PrTeCl in P4/nmm by MS0 → formation energy -2.13 eV per atom
Nb2CrFe2Ru in C2/m by RPA@PBEsol (remark: doubtful: it includes the strain energy of another functional's geometry) → formation energy -0.08 eV per atom
Rh4CoNi5 in C2/m by DFT (LDA) (remark: doubtful: it includes the strain energy of another functional's geometry) → formation energy 0.10 eV per atom
CsAuZnTe2 in Cmme by DFT (r2SCAN) → formation energy -0.71 eV per atom
La2Co2BC3 in P1 by DFT (r2SCAN) → formation energy -0.34 eV per atom
SrAuP in Immm by r²SCAN+SOC (remark: doubtful: it includes the strain energy of another functional's geometry) → formation energy -0.98 eV per atom
zinc silicate-I by DFT (PBEsol) → formation energy -2.09 eV per atom [expt.: formation enthalpy -1636.7 kJ/mol, or -2.4233 eV/atom (298 K)]
NaCu3ZrSe2S2 in Cmm2 by SevenNet-l3i5 (machine-learned potential) → formation energy -0.75 eV per atom
germanium monoxide in Pca2_1 by DFT (LDA) (remark: doubtful: it includes the strain energy of another functional's geometry) → formation energy -1.36 eV per atom [expt.: GeO (phase not stated): formation enthalpy -62.6 kcal/mol, or -1.36 eV/atom (298.15 K, brown form)]
CsKS in Pnma by DFT (r2SCAN) → formation energy -1.27 eV per atom
SrFeCoSi2 in I-4m2 by BLYP (remark: doubtful: it includes the strain energy of another functional's geometry) → formation energy -0.38 eV per atom
BaPd2InGe in P4/nmm by DFT (LDA) (remark: doubtful: it includes the strain energy of another functional's geometry) → formation energy -0.68 eV per atom
Rb2PdH2 in I4/mmm by DFT (PBEsol) → formation energy -0.22 eV per atom
PbGe3Si4C4Sn4 in C2 by DFT (r2SCAN) → formation energy 0.44 eV per atom
Ca4Co4SiGeN2 in C2/m by MACE-MPA-0 (machine-learned potential) → formation energy -0.58 eV per atom
LaScGa2 in P4/mmm by DFT (r2SCAN) → formation energy -0.65 eV per atom
PdGaO2 in R-3m by SevenNet-0 (machine-learned potential) → formation energy -1.23 eV per atom
NbMo2Se6 in Cm, two-dimensional (2D) nanosheet, number of layers: 1 by r²SCAN+D3(BJ) → formation energy -0.72 eV per atom
Sc2ZrN3 in Immm by DFT (r2SCAN) → formation energy -2.16 eV per atom
CuAl3 in R-3m by MACE-MPA-0 (machine-learned potential) → formation energy -0.06 eV per atom
Sr3Al2MoO9 in P-3m1 by SOGGA (remark: doubtful: it includes the strain energy of another functional's geometry) → formation energy -2.87 eV per atom
Mg2GaAl2 in P2/m by MS-B86bl → formation energy -0.03 eV per atom
D022-TiNi3 by MACE-MPA-0 (machine-learned potential) → formation energy -0.41 eV per atom [expt.: TiNi3 (P63/mmc): formation enthalpy -140.3 kJ/mol, or -0.3635 eV/atom]
Pd7In in I4/mmm by DFT (PBEsol) → formation energy -0.24 eV per atom